Simulation summary

formula  symmetry  theory  κ-weighted median phonon MFP (r2SCAN, BTE, 300 K) [nm]  four-phonon scattering rate of heat-carrying phonons normalized to their total rate at room temperature (Boltzmann equation, r2SCAN functional) [%]
InTa7O19  P-6c2  r2SCAN  2.3  14.2